[Sr(C2H3O2)(OH)(H2O)6] (solvent: water), distorted capped square antiprismatic, singlet, ligand bound by 2 carboxyl O; ligand, in any protonation state: acetate by B3LYP-D4/C-PCM with no outer waters -> shortest Sr–O(carboxyl) bond length 2.611 Å, longest Sr–O(carboxyl) bond length 2.618 Å, shortest Sr–O(water) distance 2.606 Å, Sr–H2O bond length (max) 2.702 Å, length of the Sr–O(H) bond 3.210 Å
clean Al(111), band of the antisymmetric N-C stretch of CH3 bonded to N (mixed with the rock of CH3 bonded to N; the higher in wavenumber of 2 such; one mode per cell) at the reacting site before the step SiMe3* → SiMe2* + Me* (earlier: SiMe3(NMe2) dissociates at its bond to NMe2), simulation cell of 1.1 nm² by rev-vdW-DF2 -> average bond length for the stretching mode 1.478 Å
reaction HfCp2N* → HfCp2* + N* on Hf/N-terminated HfN(100) by r2SCAN+rVV10//rev-vdW-DF2 (remark: this method puts whole depositions too far uphill; an adsorbate's ring lies on the surface, and has nearly left its metal) -> ΔE of reaction with adsorbates at infinite separation 2.35 eV
tungstenite (tungsten disulfide) (P63/mmc, no. 194), vacancy on the S sublattice, spin-polarized, total moment 0 μB at charge state 0 and 1 μB at charge state -1 by HSE06 -> offset ΔQ of the potential energy curve minima for charge states 0 and -1 1.76 amu^½ Å, peak atomic displacement for the 0/-1 charge-state pair 0.07 Å
gas-phase dissociative electron attachment e⁻ + La(NHMe)3 → La(NHMe)2 + NHMe⁻ by PBE0-D3(BJ)//ωB97X-D3(BJ) (remark: not checked against measurements) -> thermochemical threshold at 0 K 3.23 eV
amorphous TiSi2O6, one N2 molecule, at one cell's lowest site, centred 2.55 Å from the nearest atom of the undisturbed glass, closest contact N to Ti 2.40 Å by r2SCAN+rVV10 (remark: not checked against measurements; a learned potential made the glass) -> solution energy (relative to the free gas, negative if bound) -0.22 eV, change in zero-point energy on dissolution 0.06 eV
the reaction SiCl3I* → SiCl3* + I* on Si-terminated Mo5Si3(110) by rev-vdW-DF2 -> stretched Si-I bond length in the TS geometry (bond breaking) 2.77 Å, abs(ν_imag) at the TS, rigid slab 57 cm⁻¹, net charge on the adsorbate at the saddle point (Bader partitioning) -0.29 e, zero-point energy correction to the forward activation energy -0.02 eV
gas-phase conversion of IrClF5 to IrCl2F4 via protonolysis by HCl with release of HF by ωB97X-D3(BJ) -> transition-state entropy at 298 K and 1 bar (relative to the separated reactants, quartet path, step 2 of 2) -112.2 J/(mol K), zero-point contribution to the transition-state enthalpy (relative to the separated reactants, quartet path, step 2 of 2) 7.0 kJ/mol
amorphous In-Ga-Zn oxide (In:Ga:Zn = 10:1:1), O atom (bonded to 3 In and 1 Ga; 3.11 Å from the defect) at interstitial H (charge -1; as a hydroxyl; nearest metals In at 2.5 Å, In at 2.7 Å, In at 2.8 Å, Ga at 2.8 Å and Ga at 2.9 Å) by r2SCAN (remark: such values missed their lab check; a learned potential made the glass; it may ionize in a larger cell; metals trap two of the electrons, and in HSE06 such forms are almost never as stable as charge +1) -> ¹⁷O quadrupole coupling constant (C_Q) -1.98 MHz, EFG tensor asymmetry 0.63
the reaction (CH3)2NNH2* → N(CH3)2* + NH2* on Mo(110) precovered with 2.3 acac per nm², 1.75 nm² cell, acac: acetylacetonate by harmonic transition-state theory on optB88-vdW//rev-vdW-DF2 (remark: the same calculation in rev-vdW-DF2 missed its lab check on clean surfaces' barriers; the layer has a lower arrangement that the search missed; any barrier to entering the layer is left out; may be too fast, as any rise to the separated fragments isn't counted) -> common logarithm of the reaction probability per surface collision from the gas phase at 300 °C, layer blocking not included 0.0
cubic boron arsenide, As–vacancy complex (As_B–V_B), global-minimum configuration found for each charge state by r2SCAN (remark: the spin is unsure; not checked against measurements) -> defect relaxation volume in charge state +1 at E_F = E_VBM 14.6 Å3, relaxation volume (charge state +1, electron reservoir at the CBM) 13.5 Å3, lowest (most negative or least positive) strain derivative of the formation energy among defect orientations, (001) biaxial tension, charge state +1, Fermi level at the valence band maximum -237 meV/%, upper bound over defect orientations of the formation energy change per unit tensile biaxial strain in the (001) plane, charge +1, Fermi level at VBM -118 meV/%, dE_f/dε for uniaxial stress ∥ [110] (ε > 0 in tension, q = +1, E_F = E_VBM, min. over orientations) -124 meV/%, max ∂E_form/∂ε for [110] uniaxial stress, tension positive, maximum taken over orientations, charge state q = +1, ε_F = VBM -56 meV/%
the gas-phase protolysis HfH2(CH3O)2 + H2 → HfH3(CH3O) + CH3OH by ωB97M-V//ωB97X-D3(BJ) -> Eckart tunnelling correction κ for the highest-energy TS at 100 °C 1, Eckart tunnelling correction κ for the highest-energy TS at 200 °C 1, Eckart tunnelling correction κ for the highest-energy TS at 300 °C 1, Eckart tunnelling correction κ for the highest-energy TS at 400 °C 1
a-In–Ga–Zn–O with cation ratio In:Ga:Zn = 3:2:1, O atom (bonded to 3 Ga; 2.67 Å from the defect) at interstitial H (charge -1; as H on metal; nearest metals Ga at 1.6 Å, Zn at 1.8 Å, Ga at 2.9 Å, Ga at 3.2 Å and In at 3.4 Å) by r2SCAN (remark: such values missed their lab check; a learned potential made the glass; usually not the lowest form at this charge) -> ¹⁷O quadrupole coupling constant (C_Q) 6.28 MHz, EFG tensor asymmetry 0.09
thermal ALD of Cu on Cu(111) from [Cu(Me-amd)]2, then O2, then H2, doses: 10 Pa for 2 s then 100 Pa for 10 s then 100 Pa for 10 s, with 5 s purges, Me-amd: N,N'-dimethylacetamidinate by a mean-field microkinetic model on optB88-vdW//rev-vdW-DF2 (worse than guessing on published processes) (remark: this model missed its lab check; the precursor already loosens a ligand as it lands; the model has no sink for the precursor's carbon, so any that stays limits growth; saturation is unsure, as dense layers rebuild the surface; no growth of Cu, with solid CuO favoured; that may be false, as this functional puts deposition too far uphill) -> net growth per cycle of copper at a deposition temperature of 100 °C 0.00 atoms/nm²
Sr-doped polar orthorhombic HfO2 (Pca2₁) with Sr on 3.12% of cation sites and charge-compensating vacancies on 1.56% of O sites, (001) layer under equibiaxial strain of +2%, one Hf31SrO63 special quasi-random cell, domain-wall-free switching through Pbcm with oxygen displaced across the cation layers by HSE06 on r2SCAN+rVV10 geometries -> calculated band gap (at the transition state) 4.67 eV
gaseous TiCl2Br, name: bromodichlorotitanium by binary-encounter-Bethe (BEB) theory on G0W0 levels//ωB97X-D3(BJ) (remark: not checked against measurements) -> σ_ion (total, electron impact, 70 eV) 14.3 Å², σ_ion (total, electron impact, 100 eV) 13.7 Å², σ_ion (total, electron impact, 200 eV) 10.6 Å², σ_ion (total, electron impact, 500 eV) 6.10 Å², σ_ion (total, electron impact, 1000 eV) 3.67 Å²
H_i in the interfacial region of Si3N4 on Si(111), 0.3 Å into the Si from interface 1, bonded to 1 N at charge +1, bonded to 1 Si at charge -1, Fermi level at the VBM of Si, against H2 molecules by r2SCAN (remark: one site in one model; its depth differs with its charge; not checked against measurements) -> formation energy (q = +1) -0.32 eV
freestanding (011)-oriented HfO2 thin film 8 cation layers thick, cut from the ferroelectric orthorhombic Pca2_1 phase, P ∥ c, 4 H2O(ads) per face and 1 H⁺ transferred (+ face → − face) per 37 Å² cell by one-shot HSE06 on r2SCAN+rVV10 orbitals and geometries (remark: not checked against measurements; some molecules are loosely bound and turn easily; sensitive to the arrangement of H; the k-mesh can miss a band edge) -> E_ea relative to the bulk conduction-band edge (negatively polarised face) 0.79 eV
α-cristobalite SiO2(101) with a single-silanol density of 4.9 nm⁻², band of the O-H stretch of OH bonded to Si (one mode per cell) at the reacting site before the step O-SiMe3* + SiH2Cl2 → O-SiH2Cl* + SiMe3Cl (earlier: SiMe3(NMe2) binds at O-H and loses NMe2 as HNMe2), simulation cell of 1.6 nm² by rev-vdW-DF2 (remark: such values missed their lab check in r2SCAN+rVV10) -> ν̃_harm 3653 cm⁻¹
reaction 2 MoCl5(g) + 5/2 N2H4(g) → Mo2N(s) + 2 N2(g) + 10 HCl(g) by RPBE//rev-vdW-DF2 (remark: this method missed its lab check, putting depositions too far uphill) -> ΔE_elec of reaction -0.47 eV, Gibbs reaction energy at 200 °C, all gases at 1 bar each -6.29 eV, Gibbs reaction energy at 300 °C, all gases at 1 bar each -7.26 eV, Gibbs reaction energy at 400 °C, all gases at 1 bar each -8.23 eV
interstitial H in amorphous Ga-Zn oxide (Ga:Zn = 1:1), 162-atom sample no. 4 by r2SCAN (remark: a learned potential made the glass; the activation energy is too high, to judge by measurements) -> percolation threshold energy for long-range hopping above the most stable site, charge state +1 1.11 eV
unpassivated (110) face of rutile-structured SnO2, ordered monolayer of the phosphonic acid C6H2F5O3P (R-PO(OH)2 → RPO3H* + H*, R = pentafluorophenyl, H* on a surface anion), packing density 1.86 molecules/nm², 2 per supercell by r2SCAN+rVV10 on rev-vdW-DF2 geometries (remark: not checked against measurements; sensitive to the slab's thickness; protons moved, so the layer isn't quite the equation's product) -> monolayer formation energy per molecule from the uncoated substrate and the vapor (negative values favorable) -4.64 eV
short-circuited capacitor of (100)-oriented tetragonal HfO2 (space group P42/nmc) with (110)-oriented rhodium electrodes, 8 cation planes thick, clamped to the polar phase's lattice, pseudocubic indices, fourfold axis in the plane along the polar phase's long axis, fcc Rh strained to fit the film, abrupt single-domain model, at the narrower of its two interfaces by r2SCAN+rVV10 (remark: not checked against measurements; the film reconstructed here) -> d(outermost film cations–first electrode plane) 2.71 Å, buckling Δz of the first electrode plane 0.31 Å, area-normalized Bader charge of the adjacent half-electrode 0.02 e/nm², average Bader charge of the film's outermost O atoms -1.20 e, maximum height of the film's O atoms above its outermost cation plane 1.01 Å
reaction Ir(CH2CHCHCH2)(Cp)* → Ir(CH2CHCCH2)(Cp)* + H* on Ir(111) precovered with 5.6 NH per nm², A = 1.61 nm² by optB88-vdW//rev-vdW-DF2 (remark: the same calculation in rev-vdW-DF2 missed its lab check on clean surfaces' barriers; the layer has a lower arrangement that the search missed; counts from the reactant's rearranged layer; the top may be too high, as its layer is in a higher form than the reactant's; the search may have missed a lower arrangement of the layer; it binds differently on the clean surface) -> coverage-induced shift of the transition-state energy from its clean-surface value, both relative to the gas phase 0.91 eV
vapor-phase conversion of W(CO)5 into WHF(CO)5 via HF oxidative addition by ωB97X-D3(BJ) (remark: the path may end in a higher isomer of the product) -> ΔS_rxn at 298 K and 1 bar -126.7 J/(mol K), zero-point energy correction to the reaction enthalpy -0.3 kJ mol⁻¹
clean Ta(110), surface Ta atom (bonded to 10 Ta, and to N of the adsorbate; 0.3 Å above the adsorbate-free surface's top heavy atom; one of 2 alike) beside intact adsorbed SiMe2(NMe2)2, surface coverage 0.81 nm⁻² by r2SCAN+rVV10 (remark: at best metastable, as a reacted form is lower) -> smallest bond length d(Ta–Ta) 2.83 Å, maximum Ta–Ta bond length 3.42 Å, r(Ta_surf–N_ads) 2.38 Å
the reaction Al(CH3)3* → Al(CH3)2* + CH3* on Ru(10-15) precovered with 1.8 acac per nm², 1.69 nm² cell, acac: acetylacetonate by rev-vdW-DF2 (remark: this method missed its lab check on clean surfaces' barriers) -> activation energy (E_a) relative to the adsorbed reactant state 0.03 eV, transition-state energy referenced to the vapour-phase reactant -2.66 eV
TaN (P-62m), interstitial W by optB86b-vdW on r2SCAN geometries (remark: not checked against measurements; may not be converged with the cell's size) -> W defect formation energy (reference: elemental bulk W) 9.97 eV
O-deficient site (V_O) with added N close to the a-HfO2/a-In3GaZn2O8 interface, 0.5 angstroms inside the In3GaZn2O8 (amorphous) from interface 1 by HSE06 (remark: one site in one model; a metastable level; the glass itself may hold the carrier; the defect moves or rebonds away from this site; includes a wider rearrangement of the stack; this method missed its lab check) -> trap energy E_T − E_V for the +3/+2 transition, with respect to the a-In3GaZn2O8 valence band 1.65 eV
clean p(2×2)-reconstructed Ge(100) surface with asymmetric (buckled) dimers after uptake of 6.3 S atoms/nm², removal of one surface atom as Ge(g), cell area 1.28 nm² by RPBE//r2SCAN+rVV10 (remark: not checked against measurements; a rebuilt layer, which a real surface needn't reach; an upper bound) -> removal energy at the easiest site found, with any ligands taken from the surface 3.92 eV
the gas-phase addition RuOF4 + HI → Ru(OH)F4I by PW6B95-D3(BJ)//ωB97X-D3(BJ) (remark: not checked against measurements; spin-contaminated) -> ΔH‡ (298 K, singlet path, vs. separated reactants) 115.0 kJ mol⁻¹
corundum (alumina), Ga–Y complex (Ga_Al–Y_Al), charge state +1, total spin 1/2, approximate point group C1 by PBEsol on HSE06 geometries -> total aluminum spin population -0.01 electrons, total gallium spin population 0.00 electrons, total oxygen spin population 1.00 electrons, total yttrium spin population 0.01 electrons